Calculated properties

- (3 0 1)-oriented Pt8 V1 surface (space group I4/mmm, #139): BEEF-vdW, on RPBE's structures ΔE$_{ads}$ of H* (DFT, BEEF-vdW) -0.27 eV, ΔE$_{ads}$ of S* (DFT, BEEF-vdW) -1.93 eV, ΔE_H* − ΔE_S* from BEEF-vdW 1.66 eV
- (10$\bar{1}$0)-oriented zeta-Cu$_{10}$Sn$_{3}$ surface (space group P6$_{3}$/m, #176): BEEF-vdW, on RPBE's structures ΔE$_{ads}$ of H* (DFT, BEEF-vdW) -0.20 eV